Calculated properties

Q: What does DFT (PBEsol) give for a (100) film of ZrCoBC (about 10 Å thick (on the ordered crystal's own axes), with Pt for the outermost Co)?
A: The density of states within about 0.2 eV of the Fermi level is 0.390 states/eV per atom.

Task: estimate the DFT (PBEsol) result for Fe substituting for Ir in Ir2Rh7 in P-31m (1 in 6).
Answer: substitution energy -0.03 eV

Q: What does DFT (r2SCAN) give for the Ca_{Sr} defect in orthorhombic SrAuAg in Pnma (sublattice concentration 1/8)?
A: The substitution energy is 0.11 eV.

Task: estimate the PET-OMAD-S (machine-learned potential) result for a neutral Zn vacancy in Hf4AuZnC2 in P-6m2 (32-atom cell, from the pure elements).
Answer: formation energy 1.57 eV

Q: What does hybrid DFT (HSE06) give for the Ag_{Au} defect (7-fold site) in trigonal YScAu₂Ge₂ in P3m1 (sublattice concentration 1/8) (remark: doubtful: it includes the strain energy of another functional's geometry)?
A: The substitution energy is 0.78 eV.

Task: estimate the DFT (r2SCAN) result for the (100) surface of orthorhombic Sr₃PdP₄ in Immm (11.5 Å thick).
Answer: mean distance to the nearest neighbour 2.557 Å, distance between the film's outermost nuclei 9.381 Å and shortest distance between two atoms 2.146 Å

Q: What does SG4 give for the neutral V_{Sb} defect (site 2 of 3) in tetragonal Y₂ZnSb₄ in P4̄m2 (28-atom simulation cell)?
A: The density of states within about 0.4 eV of the Fermi level is 0.358 states/eV per atom.

Task: estimate the SOGGA result for Mg3ZnSe4 in P-43m.
Answer: bulk modulus 52 GPa

Q: What does BEEF-vdW give for Ti substituting for Bi in Ba2AlBiO6 in Fm-3m (1 in 4)?
A: The computed widest gap near the Fermi level is 0.883 eV and the computed gap between filled and empty levels is 0.000 eV.

Task: estimate the PET-OMAD-S (machine-learned potential) result for a neutral Sn vacancy in LaAg4Sn in F-43m (24-atom cell, from the pure elements).
Answer: formation energy 1.07 eV

Task: estimate the DFT (PBEsol) result for the (010) surface of monoclinic Ca₂PtAu in P2₁/m (4.4 Å thick).
Answer: surface energy 0.94 J/m2

Q: What does hybrid DFT (HSE06) give for the (110) surface of tetragonal Au₄Ag₄Sn in I4/mmm (18.9 Å thick)?
A: The computed band gap is 0.00 eV.